Computed values

HSE06 gives K₂GeSe₂S (P1̄) a calculated bandgap energy of 3.01 eV.
r2SCAN predicts that intermetallic Ti₆ZnIn₅ (Cmmm) has a calculated bandgap energy of 0.00 eV.